compound; case; method; remark; E(+3/+1) − EV, with EV of amorphous HfO₂ [eV]
an O vacancy with added H near the interface of amorphous HfO2 on amorphous Al2O3; 1.9 Å into the amorphous HfO2 from interface 1; HISS; "one site in one model; the passivant doesn't stay bonded at the defect; a nearby site is lower; a lower state of another sort isn't counted; includes a wider rearrangement of the stack; the same calculation in HSE06 missed its lab check"; 3.45